Calculated properties

amorphous In-Ga oxide (In:Ga = 1:5), O atom (bonded to 3 Ga; 2.62 Å from the defect) at interstitial H (charge +1; as a hydroxyl; nearest metals Ga at 2.5 Å, In at 2.6 Å, Ga at 2.6 Å, In at 2.6 Å and Ga at 2.7 Å) by r2SCAN meta-GGA (remark: such values missed their lab check; a learned potential made the glass) -> C_Q(¹⁷O) 5.35 MHz, asymmetry ηQ of the quadrupole coupling tensor 0.88
amorphous multicomponent oxide with In, Ga and Zn cations in a mole ratio of 2:3:1, O atom (bonded to 3 Ga; 2.73 Å from the defect) at an O vacancy (charge +2; the missing O was bonded to 1 In and 2 Ga; nearest metals Ga at 2.0 Å, In at 2.0 Å, Ga at 3.0 Å, Ga at 3.1 Å and Ga at 3.5 Å) by LAK on r2SCAN geometries (remark: such values missed their lab check; a learned potential made the glass; the sign means little, as η is near 1) -> C_Q(¹⁷O) 2.56 MHz
amorphous In-Ga-Zn oxide (In:Ga:Zn = 5:1:3), O atom (bonded to 1 In, 1 Ga and 2 Zn; 3.41 Å from the defect) at an O vacancy (charge +2; the missing O was bonded to 2 In and 2 Zn; nearest metals Zn at 1.8 Å, Zn at 2.0 Å, In at 2.4 Å, In at 2.4 Å and Ga at 3.1 Å) by HSE06 on r2SCAN geometries (remark: such values missed their lab check; a learned potential made the glass; includes a lasting rearrangement of the glass) -> C_Q(¹⁷O) 1.74 MHz
amorphous Ga-Zn oxide (Ga:Zn = 1:5), O atom (bonded to 4 Zn; 2.71 Å from the defect) at an O vacancy holding one H (charge -1; as H on metal; the missing O was bonded to 1 Ga and 2 Zn; nearest metals Ga at 1.5 Å, Zn at 1.5 Å, Zn at 1.9 Å, Zn at 3.1 Å and Zn at 3.2 Å) by r2SCAN meta-GGA (remark: such values missed their lab check; a learned potential made the glass; it may ionize in a larger cell; metals trap two of the electrons, and in HSE06 such forms are almost never as stable as charge +1) -> C_Q(¹⁷O) -1.60 MHz, asymmetry ηQ of the quadrupole coupling tensor 0.09
a-InZnO (In:Zn = 2:1), O atom (bonded to 3 In and 1 Zn at 1.97 to 2.25 Å), defect-free, melt-quenched sample 6 by HSE06 on r2SCAN geometries (remark: such values missed their lab check; a learned potential made the glass) -> C_Q(¹⁷O) 2.17 MHz
amorphous multicomponent oxide with In, Ga and Zn cations in a mole ratio of 1:4:1, O atom (bonded to 2 Ga and 2 Zn at 1.91 to 2.07 Å), defect-free, melt-quenched sample 5 by r2SCAN meta-GGA (remark: such values missed their lab check; a learned potential made the glass) -> C_Q(¹⁷O) 4.26 MHz, asymmetry ηQ of the quadrupole coupling tensor 0.48
amorphous form of In2O3, O atom (of a hydroxyl; neighbours In at 2.34 Å (which has 6 O), In at 2.37 Å (6 O), In at 2.38 Å (5 O), In at 2.48 Å (6 O); H at 0.983 Å; 0.98 Å from the defect) at interstitial H (charge -1; as a hydroxyl; nearest metals In at 2.4 Å, In at 2.6 Å, In at 2.6 Å, In at 2.9 Å and In at 2.9 Å) by HSE06 on r2SCAN geometries (remark: such values missed their lab check; a learned potential made the glass; it may ionize in a larger cell; metals trap two of the electrons, and in HSE06 such forms are almost never as stable as charge +1; includes a lasting rearrangement of the glass) -> C_Q(¹⁷O) -3.61 MHz, asymmetry ηQ of the quadrupole coupling tensor 0.46
a-InGaO (In:Ga = 2:1), O atom (bonded to 2 In and 1 Ga; 3.46 Å from the defect) at interstitial H (charge -1; as H on metal; nearest metals Ga at 1.6 Å, In at 2.5 Å, In at 2.8 Å, In at 3.0 Å and Ga at 3.2 Å) by HSE06 on r2SCAN geometries (remark: such values missed their lab check; a learned potential made the glass; usually not the lowest form at this charge) -> C_Q(¹⁷O) 3.87 MHz
amorphous Ga2O3, O atom (bonded to 3 Ga; 3.65 Å from the defect) at an O vacancy holding one H (charge -1; as H on metal; the missing O was bonded to 3 Ga; nearest metals Ga at 1.4 Å, Ga at 1.5 Å, Ga at 2.6 Å, Ga at 2.8 Å and Ga at 3.4 Å) by r2SCAN meta-GGA (remark: such values missed their lab check; a learned potential made the glass; the structure isn't a minimum in HSE06; metals trap two of the electrons) -> C_Q(¹⁷O) 6.49 MHz, asymmetry ηQ of the quadrupole coupling tensor 0.26
a-InZnO (In:Zn = 1:3), O atom (bonded to 3 In and 1 Zn; 3.12 Å from the defect) at an O vacancy (charge 0; the missing O was bonded to 2 In and 2 Zn; nearest metals In at 1.5 Å, In at 2.0 Å, Zn at 2.5 Å, Zn at 2.9 Å and Zn at 3.0 Å) by r2SCAN meta-GGA (remark: such values missed their lab check; a learned potential made the glass; includes a lasting rearrangement of the glass) -> C_Q(¹⁷O) 2.35 MHz, asymmetry ηQ of the quadrupole coupling tensor 0.40
a-GaZnO (Ga:Zn = 1:1), O atom (neighbours Ga at 1.80 Å (which has 4 O), Zn at 1.95 Å (4 O), Zn at 1.98 Å (4 O); 3.4 Å from the defect) at an O vacancy (charge 0; the missing O was bonded to 2 Ga and 1 Zn; nearest metals Ga at 1.5 Å, Ga at 1.7 Å, Zn at 2.5 Å, Ga at 3.5 Å and Ga at 3.8 Å) by HSE06 on r2SCAN geometries (remark: such values missed their lab check; a learned potential made the glass) -> C_Q(¹⁷O) -5.52 MHz, asymmetry ηQ of the quadrupole coupling tensor 0.58
amorphous multicomponent oxide with In, Ga and Zn cations in a mole ratio of 5:1:6, O atom (bonded to 2 In and 2 Zn at 1.99 to 2.21 Å), defect-free, melt-quenched sample 5 by HSE06 on r2SCAN geometries (remark: such values missed their lab check; a learned potential made the glass) -> C_Q(¹⁷O) -2.02 MHz
amorphous multicomponent oxide with In, Ga and Zn cations in a mole ratio of 2:1:3, O atom (bonded to 1 In and 3 Zn at 1.96 to 2.19 Å), defect-free, melt-quenched sample 5 by HSE06 on r2SCAN geometries (remark: such values missed their lab check; a learned potential made the glass) -> C_Q(¹⁷O) -2.42 MHz
a-InGaO (In:Ga = 3:1), O atom (bonded to 2 In and 1 Ga; 3.70 Å from the defect) at an O vacancy (charge +2; the missing O was bonded to 3 In; nearest metals In at 2.2 Å, In at 2.3 Å, In at 2.4 Å, Ga at 3.6 Å and Ga at 3.8 Å) by r2SCAN meta-GGA (remark: such values missed their lab check; a learned potential made the glass; includes a lasting rearrangement of the glass) -> C_Q(¹⁷O) 4.31 MHz, asymmetry ηQ of the quadrupole coupling tensor 0.65
amorphous In-Ga-Zn oxide (In:Ga:Zn = 4:1:1), O atom (bonded to 2 In and 1 Ga; 3.01 Å from the defect) at an O vacancy holding one H (charge +1; as H on metal; the missing O was bonded to 3 In and 1 Zn; nearest metals In at 2.2 Å, In at 2.3 Å, Zn at 2.5 Å, In at 2.6 Å and Ga at 3.3 Å) by LAK on r2SCAN geometries (remark: such values missed their lab check; a learned potential made the glass) -> C_Q(¹⁷O) 4.65 MHz
a-GaZnO (Ga:Zn = 2:1), O atom (bonded to 2 Ga and 1 Zn at 1.86 to 1.95 Å) (the lower in coupling of 2 such), defect-free, melt-quenched sample 5 by r2SCAN meta-GGA (remark: such values missed their lab check; a learned potential made the glass) -> C_Q(¹⁷O) 5.63 MHz, asymmetry ηQ of the quadrupole coupling tensor 0.69
underdense amorphous InGaZnO4 of density 5.24 g/cm³, O atom (bonded to 4 In; 3.48 Å from the defect) at interstitial H (charge -1; as a hydroxyl; nearest metals Zn at 2.6 Å, In at 2.7 Å, Ga at 3.4 Å, Ga at 3.5 Å and Zn at 3.6 Å) by LAK on r2SCAN geometries (remark: such values missed their lab check; a learned potential made the glass; metals trap two of the electrons, and in HSE06 such forms are almost never as stable as charge +1; includes a lasting rearrangement of the glass) -> C_Q(¹⁷O) 2.05 MHz
a-GaZnO (Ga:Zn = 1:2), O atom (bonded to 1 Ga and 2 Zn; 2.86 Å from the defect) at an O vacancy (charge 0; the missing O was bonded to 1 Ga and 3 Zn; nearest metals Ga at 1.4 Å, Zn at 1.6 Å, Zn at 2.2 Å, Zn at 2.3 Å and Zn at 3.2 Å) by LAK on r2SCAN geometries (remark: such values missed their lab check; a learned potential made the glass) -> C_Q(¹⁷O) 2.99 MHz
a-GaZnO (Ga:Zn = 5:1), O atom (bonded to 2 Ga and 2 Zn; 2.81 Å from the defect) at an O vacancy (charge 0; the missing O was bonded to 3 Ga; nearest metals Ga at 1.5 Å, Ga at 1.6 Å, Ga at 2.3 Å, Ga at 3.4 Å and Ga at 3.4 Å) by LAK on r2SCAN geometries (remark: such values missed their lab check; a learned potential made the glass; the sign means little, as η is near 1) -> C_Q(¹⁷O) -1.76 MHz
amorphous multicomponent oxide with In, Ga and Zn cations in a mole ratio of 1:2:1, O atom (bonded to 3 Ga at 1.84 to 1.90 Å), defect-free, melt-quenched sample 7 by HSE06 on r2SCAN geometries (remark: such values missed their lab check; a learned potential made the glass) -> C_Q(¹⁷O) 5.43 MHz
amorphous multicomponent oxide with In, Ga and Zn cations in a mole ratio of 2:1:2, O atom (bonded to 4 Zn at 1.92 to 1.98 Å), defect-free, melt-quenched sample 6 by HSE06 on r2SCAN geometries (remark: such values missed their lab check; a learned potential made the glass) -> C_Q(¹⁷O) -1.47 MHz
a-InGaO (In:Ga = 1:1), O atom (bonded to 3 In; 3.12 Å from the defect) at an O vacancy holding one H (charge +1; as H on metal; the missing O was bonded to 2 In and 1 Ga; nearest metals Ga at 1.7 Å, In at 2.2 Å, In at 2.3 Å, In at 3.6 Å and In at 3.7 Å) by r2SCAN meta-GGA (remark: such values missed their lab check; a learned potential made the glass) -> C_Q(¹⁷O) 5.83 MHz, asymmetry ηQ of the quadrupole coupling tensor 0.37
amorphous multicomponent oxide with In, Ga and Zn cations in a mole ratio of 3:1:1, O atom (bonded to 3 In and 1 Ga; 3.13 Å from the defect) at interstitial H (charge +1; as a hydroxyl; nearest metals Zn at 2.4 Å, In at 2.6 Å, In at 2.7 Å, In at 2.8 Å and In at 3.4 Å) by r2SCAN meta-GGA (remark: such values missed their lab check; a learned potential made the glass) -> C_Q(¹⁷O) 3.30 MHz, asymmetry ηQ of the quadrupole coupling tensor 0.46
amorphous multicomponent oxide with In, Ga and Zn cations in a mole ratio of 10:1:1, O atom (bonded to 2 In, 1 Ga and 1 Zn; 2.91 Å from the defect) at an O vacancy holding one H (charge -1; as H on metal; the missing O was bonded to 2 In and 1 Ga; nearest metals In at 1.6 Å, In at 2.1 Å, Ga at 2.4 Å, Zn at 3.6 Å and In at 3.9 Å) by LAK on r2SCAN geometries (remark: such values missed their lab check; a learned potential made the glass; it may ionize in a larger cell; metals trap two of the electrons, and in HSE06 such forms are almost never as stable as charge +1) -> C_Q(¹⁷O) 1.68 MHz